Q: What does WC give for Sr2Ni2Sb2N (space group P-1)?
A: The density of states within about 0.4 eV of the Fermi level is 0.588 states/eV per atom.